HSE06 run on α-Al2O3, C at the Al position paired with Ti at the Al position (remark: C_Al–Ti_Al(-1) has rearranged away from the named sites; C_Al–Ti_Al(-3) has rearranged away from the named sites) finished: (-/3-) CTL above the VBM = 5.98 eV, (-/3-) CTL below the CBM = 2.12 eV
r²SCAN run on B3CNb3 in Cmcm, #63, dilute Sb impurity (remark: it replaces Nb) finished: enthalpy of dissolution per solute atom at saturation = 5.08 eV, solute relaxation volume = 4.5 Å³ per solute atom
r²SCAN run on CGaTi2 MAX phase in P6_3/mmc, #194, dilute O at the C position finished: enthalpy of dissolution per solute atom at saturation = -0.25 eV, solute relaxation volume = -3.8 Å³ per solute atom
HSE06 run on ZrS0.5O1.5 in P2_1/c, #14, substitutionally disordered alloy (remark: The cell didn't keep the structure that is given, since its atoms moved up to 1.5 Å from their sites, so its values are those of a distorted form) finished: calculated band gap = 2.85 eV